pristine Ru(0001), methoxo(methyl)bis(methylcyclopentadienyl)hafnium adsorbed on a full inhibitor layer of aniline (bound by aniline → C6H6N* + ½ H2; 1.9 per nm²), 1.57 nm² surface unit cell / rev-vdW-DF2//r²SCAN+rVV10 (remark: not checked against measurements) / molecular adsorption energy, E(surface + molecule) − E(surface) − E(molecule): -0.90 eV
bare rutile TiO2(110), ordered monolayer of the phosphonic acid C8H19O3P (R-PO(OH)2 → RPO3H* + H*, R = octyl, H* on a surface anion) / optB88-vdW on rev-vdW-DF2 geometries (remark: this kind of calculation missed its lab check; sensitive to the slab's thickness; at one density or more, not every molecule is bonded to the surface; at one density or more, protons moved, so the layer isn't quite the equation's product) / surface density that minimises the energy per adsorbed molecule (2.61, 3.49 and 5.23 compared): 2.61 molecules/nm²